Calculated properties

AsIn6P4Sb in C2, monoclinic was studied in HSEsol, where its computed minimum vertical band gap equals 0.602 eV.